DFT results

Crystal & Space group & Method & Electron band mass [m_e] \\
\hline
monoclinic In$_2$Sc$_5$N$_7$ & C2/m & PBE & 0.46 \\